DFT results

compound; symmetry; system; method; remark; result
NaAu₂; No. 141; at a (001) biaxial strain of -0.5%; r2SCAN; -; electronic density of states near the Fermi level (within about 0.4 eV) 0.259 states/eV per atom
Ba2Ni5Ge4; C2/m; (100) surface, 5.4 Å film; WC; doubtful; electronic density of states near the Fermi level (within about 0.2 eV) 0.756 states/eV per atom
TaMoCN; No. 156; -; SevenNet-l3i5 (machine-learned potential); -; formation energy per atom -0.27 eV per atom
MnP-type NiSi; Pnma; (001) surface, 5.6 Å film; PBE; -; specific surface energy 1.88 J/m2
TaNbCN; No. 156; neutral C on the N site (next to 3 Nb and 3 Ta), 32-atom supercell, referenced to the pure elements; PET-OMAD-S (machine-learned potential); -; formation energy 1.20 eV
hcp aluminium; -; (10-10) face, 9.8 Å thick film; r2SCAN; -; electronic density of states near the Fermi level (within about 0.2 eV) 0.430 states/eV per atom
strontium difluoride; -; (111) film, ~10 Å thick, outermost F replaced by Cl; PBE+D3(BJ); -; EA 3.20 eV
r-BN; R3m; sheet, 1 layer; MS2; doubtful: it includes the strain energy of another functional's geometry; formation energy per atom -1.30 eV per atom
ordered Cd₀.₅Mg₀.₅O; No. 166; (10-10) face, 5.4 Å thick film; r2SCAN; -; EA 3.44 eV
GaInAsSb; R3m; Se substituting for As, 1 in 7; PBE; doubtful; substitution energy E_sub -0.13 eV
TiCrN2; P4/mmm; Ni substituting for Cr, 1 in 8; PET-OMat-S (machine-learned potential); -; substitution energy E_sub 1.52 eV
TiMoAl6; C2/m; -; EAM (force field); doubtful: it relaxed to a cell whose proportions differ from the given one's by over 8%; cell volume per atom 17.0 Å^3/atom